Crystal & Symmetry & Method & Energy of formation [eV/atom] \\
\hline
KMo6S12 & P-1 & DFT-r2SCAN & -0.92 \\
PbCu16Be7Ge7SiSe32 & P-42m & DFT-HSE06 & -0.46 \\